[DFT-PBEsol] trigonal Ga₅AlN₆ in P3m1, No. 156 (remark: without LO-TO splitting): highest phonon wavenumber at q = 0 (without LO–TO splitting) = 777 1/cm
[DFT-HSE06] rhombohedral HfZrWC₂ in R3m, No. 160: formation energy from the elements = -0.7 eV atom⁻¹
[DFT-r2SCAN] tetragonal LaZr₂Ni in P4/mmm, No. 123: calculated band-gap energy = 0.0 eV
[DFT-PBEsol] tetragonal ordered HgS₀.₂₅Se₀.₂₅Te₀.₅ in P4̄2m, No. 111: frequency of the highest optical mode at Γ in the computed cell = 225.2 1/cm
[DFT-r2SCAN] tetragonal NbZrN in P4/nmm, No. 129, on the lattice of NbMoN (remark: doubtful): c-axis unscreened plasma energy = 3.720 eV
[r2SCAN+SOC] Sc4PAs3 in Cmmm, -1.5% uniaxial strain along [010]: DOS within ~0.2 eV of EF = 0.107 states/eV per atom, strain energy per atom = 3.016 meV atom⁻¹, longitudinal stress in uniaxial tension (+) or compression (−) = -3.252 GPa
[DFT-PBEsol] BaSrBiSbO6 in Cm: wavenumber of the lowest-lying optical phonon at the Brillouin zone centre (negative if imaginary) = 24.44 1/cm, mean electronic dielectric constant ε∞ = 5.351, static refractive index n(0) averaged over directions = 2.313
[rev-vdW-DF2] monoclinic CdZn₅STe₅ in Cm, No. 8: average volume per atom = 29 A^3/atom
[DFT-PBEsol] orthorhombic Zr₂PtCuAl₄ in Amm2, No. 38: wavenumber of the lowest-lying optical phonon at the Brillouin zone centre (negative if imaginary) = 99.74 1/cm, λe-ph = 0.389, electron mean free path (EMFP) at 300 K = 5.001 nm
[PET-OMAD-S (machine-learned potential)] cubic ZrS₂ in Fd3̄m, No. 227: Poisson's ratio (Hill) = 0.234, speed of sound (longitudinal, polycrystalline) = 4.583 km s⁻¹, S-wave velocity of the polycrystalline material = 2.701 km s⁻¹, θD from the mean sound velocity = 315.3 K
[DFT-r2SCAN] BaNbP2O8 in C2/m, +1.5% uniaxial strain along [100]: wavenumber of the lowest-lying optical phonon at the Brillouin zone centre (negative if imaginary) = 61.13 1/cm
[HSE12s+SOC] hexagonal Nb₂N in P6₃/mmc, No. 194, on the lattice of Mo2N: DOS within ~0.2 eV of EF = 0.376 states/eV per atom
[DFT-r2SCAN] orthorhombic AgPdIn₂Bi₂ in F222, No. 22: formation energy from the elements = -0.1 eV atom⁻¹
[DFT-PBEsol] FeRu3Al4 in P4/mmm, on the lattice of FeNi3Al4: total magnetic moment per atom = 0.1 μB/atom
[DFT-r2SCAN] orthorhombic MoGa in Cmcm, No. 63: wavenumber of the lowest-lying optical phonon at the Brillouin zone centre (negative if imaginary) = 52.05 1/cm
[DFT-PBEsol] Sr2La2O2Te3 in C2/m: wavenumber of the lowest-lying optical phonon at the Brillouin zone centre (negative if imaginary) = 57.27 1/cm
[GAM] trigonal Ga₃AsSb₂ in P3m1, No. 156, at 2 GPa: calculated band-gap energy = 0.0 eV
[sX-LDA] tetragonal GeSi₂ in I4₁/amd, No. 141, +2% uniaxial strain along [100]: calculated minimum direct band gap = 0.557 eV
[Stillinger-Weber (force field)] trigonal ordered ZnSe₀.₁₂₅Te₀.₈₇₅ in P3m1, No. 156: single-crystal elastic constant C44 = 21.09 GPa, Poisson's ratio (Hill) = 0.325, speed of sound (longitudinal, polycrystalline) = 3.915 km s⁻¹, S-wave velocity of the polycrystalline material = 1.992 km s⁻¹, θD from the mean sound velocity = 219.9 K
[r2SCANh] monoclinic Sr₂MnZnO₂Se₂ in Cm, No. 8, on the lattice of Sr2MnZnO2S2: calculated band-gap energy = 3.0 eV
[DFT-PBEsol] tetragonal CuGa₃As₂Te₂ in P4̄m2, No. 115: wavenumber of the lowest-lying optical phonon at the Brillouin zone centre (negative if imaginary) = 47.76 1/cm
[DFT-r2SCAN] CoRh3Si8 in Pm-3m: bulk modulus B = 172 GPa
[PET-OMat-S (machine-learned potential)] monoclinic CuBi₂MnO₆ in C2/m, No. 12 (remark: not the ground state): wavenumber of the lowest-lying optical phonon at the Brillouin zone centre (negative if imaginary) = -52.20 1/cm
[DFT-PBEsol] trigonal Ga₂AlAsSb₂ in P3m1, No. 156: single-crystal elastic constant C44 = 28.79 GPa, Poisson's ratio (Hill) = 0.263, hardness (Vickers, empirical estimate) = 4.770 GPa, speed of sound (longitudinal, polycrystalline) = 4.426 km s⁻¹, S-wave velocity of the polycrystalline material = 2.511 km s⁻¹, θD from the mean sound velocity = 277.8 K